DFT-r2SCAN gives Co substituting for W at the (114)[1-10] symmetric tilt grain boundary in C11b WSi2 (substituting for W 0.6 Å from the boundary plane, one solute atom per 0.82 nm²) (remark: not checked against measurements) an E_seg relative to a substitutional site in bulk WSi2 (negative if bound) of -1.06 eV.
RPBE predicts that Ru substituted for Si at the coincidence interface of tetragonal WSi2(110) and the Si-terminated 3C-SiC(111) surface (area per solute 0.71 nm², supercell with 4:9 surface cells, rotation angle 0.2°, in-plane strains in SiC of -1.7% and -2.5%) (remark: not checked against measurements; an idealized interface, with no sites tried inside the SiC) has a ΔE_seg for the lowest-energy segregation site, bulk WSi2 substitutional reference (negative = attractive) of -2.77 eV.